Crystal & System & Functional & Remark & Result \\
\hline
gaseous TiO(OH) & name: hydroxooxotitanium & G0W0@ωB97X-D3(BJ)//ωB97X-D3(BJ) & not checked against measurements & binding energy of occupied level 7 (counted from the highest, with levels of like energy grouped) 29.5 eV \\
gaseous WO2(NH2) & name: amidodioxotungsten & G0W0@ωB97X-D3(BJ)//ωB97X-D3(BJ) & not checked against measurements & binding energy of occupied level 7 (counted from the highest, with levels of like energy grouped) 13.5 eV; binding energy of occupied level 8 (counted from the highest, with levels of like energy grouped) 13.9 eV; binding energy of occupied level 9 (counted from the highest, with levels of like energy grouped) 15.8 eV; binding energy of occupied level 10 (counted from the highest, with levels of like energy grouped) 18.0 eV; binding energy of occupied level 11 (counted from the highest, with levels of like energy grouped) 27.5 eV; binding energy of occupied level 12 (counted from the highest, with levels of like energy grouped) 27.6 eV \\
gaseous PH2(iPr) & name: isopropylphosphine & G0W0@ωB97X-D3(BJ)//ωB97X-D3(BJ) & - & binding energy of occupied level 7 (counted from the highest, with levels of like energy grouped) 14.5 eV; binding energy of occupied level 8 (counted from the highest, with levels of like energy grouped) 15.2 eV; binding energy of occupied level 9 (counted from the highest, with levels of like energy grouped) 15.8 eV; binding energy of occupied level 10 (counted from the highest, with levels of like energy grouped) 18.7 eV \\
gaseous BMe(NEt2) & name: (diethylamido)(methyl)boron & G0W0@ωB97X-D3(BJ)//ωB97X-D3(BJ) & not checked against measurements & binding energy of occupied level 7 (counted from the highest, with levels of like energy grouped) 13.9 eV; binding energy of occupied level 8 (counted from the highest, with levels of like energy grouped) 14.0 eV; binding energy of occupied level 9 (counted from the highest, with levels of like energy grouped) 14.4 eV; binding energy of occupied level 10 (counted from the highest, with levels of like energy grouped) 15.1 eV; binding energy of occupied level 11 (counted from the highest, with levels of like energy grouped) 16.3 eV; binding energy of occupied level 12 (counted from the highest, with levels of like energy grouped) 17.2 eV \\
gaseous Zr(MeCp)Me & name: methyl(methylcyclopentadienyl)zirconium & G0W0@ωB97X-D3(BJ)//ωB97X-D3(BJ) & not checked against measurements & binding energy of occupied level 7 (counted from the highest, with levels of like energy grouped) 12.7 eV; binding energy of occupied level 8 (counted from the highest, with levels of like energy grouped) 12.9 eV; binding energy of occupied level 9 (counted from the highest, with levels of like energy grouped) 13.0 eV; binding energy of occupied level 10 (counted from the highest, with levels of like energy grouped) 13.7 eV; binding energy of occupied level 11 (counted from the highest, with levels of like energy grouped) 14.8 eV; binding energy of occupied level 12 (counted from the highest, with levels of like energy grouped) 14.8 eV \\
gaseous In(NEtMe)2 & name: bis(ethylmethylamido)indium & G0W0@ωB97X-D3(BJ)//ωB97X-D3(BJ) & not checked against measurements & binding energy of occupied level 7 (counted from the highest, with levels of like energy grouped) 12.3 eV; binding energy of occupied level 8 (counted from the highest, with levels of like energy grouped) 12.3 eV; binding energy of occupied level 9 (counted from the highest, with levels of like energy grouped) 12.4 eV; binding energy of occupied level 10 (counted from the highest, with levels of like energy grouped) 13.2 eV; binding energy of occupied level 11 (counted from the highest, with levels of like energy grouped) 14.2 eV; binding energy of occupied level 12 (counted from the highest, with levels of like energy grouped) 14.5 eV \\
gaseous PtMe3(NH2) & name: amidotrimethylplatinum & G0W0@ωB97X-D3(BJ)//ωB97X-D3(BJ) & not checked against measurements & binding energy of occupied level 7 (counted from the highest, with levels of like energy grouped) 13.2 eV; binding energy of occupied level 8 (counted from the highest, with levels of like energy grouped) 13.3 eV; binding energy of occupied level 9 (counted from the highest, with levels of like energy grouped) 13.8 eV; binding energy of occupied level 10 (counted from the highest, with levels of like energy grouped) 14.0 eV; binding energy of occupied level 11 (counted from the highest, with levels of like energy grouped) 14.7 eV; binding energy of occupied level 12 (counted from the highest, with levels of like energy grouped) 14.7 eV \\
gaseous As(SiMe3)Cl2 & name: dichloro(trimethylsilyl)arsine & G0W0@ωB97X-D3(BJ)//ωB97X-D3(BJ) & - & binding energy of occupied level 7 (counted from the highest, with levels of like energy grouped) 13.8 eV; binding energy of occupied level 8 (counted from the highest, with levels of like energy grouped) 13.8 eV; binding energy of occupied level 9 (counted from the highest, with levels of like energy grouped) 14.3 eV; binding energy of occupied level 10 (counted from the highest, with levels of like energy grouped) 14.8 eV; binding energy of occupied level 11 (counted from the highest, with levels of like energy grouped) 15.9 eV; binding energy of occupied level 12 (counted from the highest, with levels of like energy grouped) 19.2 eV \\
gaseous Mo(CO)(NH3) & name: ammine(carbonyl)molybdenum & G0W0@ωB97X-D3(BJ)//ωB97X-D3(BJ) & not checked against measurements & binding energy of occupied level 7 (counted from the highest, with levels of like energy grouped) 13.2 eV; binding energy of occupied level 8 (counted from the highest, with levels of like energy grouped) 13.6 eV; binding energy of occupied level 9 (counted from the highest, with levels of like energy grouped) 13.9 eV; binding energy of occupied level 10 (counted from the highest, with levels of like energy grouped) 14.3 eV; binding energy of occupied level 11 (counted from the highest, with levels of like energy grouped) 16.8 eV; binding energy of occupied level 12 (counted from the highest, with levels of like energy grouped) 18.4 eV \\
gaseous RuMe & name: methylruthenium & G0W0@ωB97X-D3(BJ)//ωB97X-D3(BJ) & not checked against measurements & binding energy of occupied level 7 (counted from the highest, with levels of like energy grouped) 13.2 eV; binding energy of occupied level 8 (counted from the highest, with levels of like energy grouped) 20.9 eV \\
gaseous SiH2Et & name: ethyldihydridosilicon & G0W0@ωB97X-D3(BJ)//ωB97X-D3(BJ) & not checked against measurements & binding energy of occupied level 7 (counted from the highest, with levels of like energy grouped) 13.4 eV; binding energy of occupied level 8 (counted from the highest, with levels of like energy grouped) 14.7 eV; binding energy of occupied level 9 (counted from the highest, with levels of like energy grouped) 15.7 eV; binding energy of occupied level 10 (counted from the highest, with levels of like energy grouped) 16.8 eV; binding energy of occupied level 11 (counted from the highest, with levels of like energy grouped) 17.4 eV; binding energy of occupied level 12 (counted from the highest, with levels of like energy grouped) 20.7 eV \\
gaseous ZrCl3(OEt) & name: trichloro(ethoxo)zirconium & G0W0@ωB97X-D3(BJ)//ωB97X-D3(BJ) & not checked against measurements & binding energy of occupied level 7 (counted from the highest, with levels of like energy grouped) 14.1 eV; binding energy of occupied level 8 (counted from the highest, with levels of like energy grouped) 14.3 eV; binding energy of occupied level 9 (counted from the highest, with levels of like energy grouped) 15.3 eV; binding energy of occupied level 10 (counted from the highest, with levels of like energy grouped) 16.8 eV; binding energy of occupied level 11 (counted from the highest, with levels of like energy grouped) 17.0 eV; binding energy of occupied level 12 (counted from the highest, with levels of like energy grouped) 21.1 eV \\
gaseous MnO3 & name: manganese trioxide & G0W0@ωB97X-D3(BJ)//ωB97X-D3(BJ) & not checked against measurements & binding energy of occupied level 7 (counted from the highest, with levels of like energy grouped) 15.1 eV; binding energy of occupied level 8 (counted from the highest, with levels of like energy grouped) 15.4 eV; binding energy of occupied level 9 (counted from the highest, with levels of like energy grouped) 15.8 eV; binding energy of occupied level 10 (counted from the highest, with levels of like energy grouped) 16.3 eV; binding energy of occupied level 11 (counted from the highest, with levels of like energy grouped) 16.6 eV; binding energy of occupied level 12 (counted from the highest, with levels of like energy grouped) 29.7 eV \\
gaseous Te(iPr) & name: isopropyltellurium & G0W0@ωB97X-D3(BJ)//ωB97X-D3(BJ) & not checked against measurements; a structure keeps a stray imaginary mode & binding energy of occupied level 7 (counted from the highest, with levels of like energy grouped) 12.7 eV; binding energy of occupied level 8 (counted from the highest, with levels of like energy grouped) 14.1 eV; binding energy of occupied level 9 (counted from the highest, with levels of like energy grouped) 14.5 eV; binding energy of occupied level 10 (counted from the highest, with levels of like energy grouped) 15.1 eV; binding energy of occupied level 11 (counted from the highest, with levels of like energy grouped) 15.9 eV; binding energy of occupied level 12 (counted from the highest, with levels of like energy grouped) 17.8 eV \\
gaseous MnCp(CO)(N2) & name: carbonyl(cyclopentadienyl)(dinitrogen)manganese & G0W0@ωB97X-D3(BJ)//ωB97X-D3(BJ) & not checked against measurements; a ground state's spin is unsure & binding energy of occupied level 7 (counted from the highest, with levels of like energy grouped) 9.2 eV; binding energy of occupied level 8 (counted from the highest, with levels of like energy grouped) 9.2 eV; binding energy of occupied level 9 (counted from the highest, with levels of like energy grouped) 9.8 eV; binding energy of occupied level 10 (counted from the highest, with levels of like energy grouped) 13.1 eV; binding energy of occupied level 11 (counted from the highest, with levels of like energy grouped) 13.3 eV; binding energy of occupied level 12 (counted from the highest, with levels of like energy grouped) 13.9 eV \\
gaseous CF2=CH & name: 2,2-difluorovinyl radical & G0W0@ωB97X-D3(BJ)//ωB97X-D3(BJ) & not checked against measurements & binding energy of occupied level 7 (counted from the highest, with levels of like energy grouped) 18.3 eV; binding energy of occupied level 8 (counted from the highest, with levels of like energy grouped) 18.5 eV; binding energy of occupied level 9 (counted from the highest, with levels of like energy grouped) 18.8 eV; binding energy of occupied level 10 (counted from the highest, with levels of like energy grouped) 20.0 eV; binding energy of occupied level 11 (counted from the highest, with levels of like energy grouped) 21.7 eV; binding energy of occupied level 12 (counted from the highest, with levels of like energy grouped) 25.3 eV \\